Computed values

crystal, case, method, remark, minimum Mo-C distance from the solute [Å], minimum Mo-Ru distance from the solute [Å], minimum Mo-Si distance from the solute [Å], Bader charge of the Mo solute [e], Hirshfeld magnetic moment of the Mo solute [Bohr magnetons], Voronoi volume of the Mo solute [Å³]
Mo at the coincidence interface of Ru(0001) with Si-terminated 3C-SiC(111), "most stable site, one solute atom per 0.76 nm², matched at 4:3 surface cells, rotated by 30°, SiC strained by 1.4% and 1.4%", r²SCAN, "an idealized interface, with no sites tried inside the SiC", 2.57, 2.67, 2.81, 0.83, 0.00, 14.4